First-principles data

| Compound | Space group | experimental value | Theory | E_form [eV atom⁻¹] |
|---|---|---|---|---|
| B1 ScS | - | formation enthalpy -413 kJ/mol (NaCl type, 298 K) | r2SCAN | -2.11 |
| B6 Mg1 Ti2 | P6/mmm | - | r2SCAN | -0.81 |
| Cl48 Eu1 Pb7 Th8 | P-3 | - | r2SCAN+rVV10 | -2.16 |
| Al1 N4 Ta3 | P63/mmc | - | PBEsol | -1.25 |